DFT results

Crystal  Symmetry  System  Method  Remark  Result
Fe2OSe  P4/mmm, tetragonal  -  PBE+D2  not the ground state  net magnetic moment 1.60 μB per atom
PbCdSnTe3  Cm  +4.5% uniaxial strain along [100], other dimensions held  GGA-PBEsol  -  mean distance to the nearest neighbour 3.031 Å; shortest distance from Sn to its first shell of neighbours 3.055 Å; longest distance from Sn to its first shell of neighbours 3.399 Å
ordered GaP0.75As0.25  Amm2, orthorhombic  -  r²SCAN  -  static dielectric constant 11.8
CrLu2CaO6  R-3, rhombohedral  at the lattice parameters of CaLa2CrO6  LAK  -  largest spin moment on one atom 2.093 μB
KNbCl6 (potassium hexachloroniobate(V))  F-43m, cubic  under biaxial strain of +1.6% in the (001) plane  PBE+D3(BJ)  -  density 2.404 g/cm³; mean distance to the nearest neighbour 2.503 Å; shortest distance from K to its first shell of neighbours 3.459 Å; longest distance from K to its first shell of neighbours 3.525 Å
ordered AlAs0.5P0.5  P-4m2, tetragonal  -0.5% [110] uniaxial strain  PBE+D3(BJ)  -  mean electronic relative permittivity 8.825
CuPTe2  R3m, rhombohedral  4 GPa  GGA-PBE  -  volume 20.9 Å³ per atom
ordered WSe1.5Te0.5  P-3m1, trigonal  P-3m1 site ordering, fraction of unlike pairs = 20%  PBE+D3(BJ)  -  formation energy -0.42 eV per atom